{"compound": "K3F2Br", "space_group": "Immm", "method": "HSE06", "formation enthalpy [eV atom⁻¹]": -2.48}
{"compound": "RbFeS2", "space_group": "C2/c", "method": "HSE06", "formation enthalpy [eV atom⁻¹]": -1.06}